Ni3PdRu2GeSi2 in Amm2, Amm2 order with 33% unlike pairs by PET-OMat-S (machine-learned potential) → energy relative to the Amm2 ordering with 67% unlike pairs -10.89 meV atom⁻¹
Mg4La2AuAg in Amm2, Amm2 order with 44% unlike pairs by HSE06 (remark: doubtful: it includes the strain energy of another functional's geometry) → energy relative to the Amm2 ordering with 67% unlike pairs -1.314 meV atom⁻¹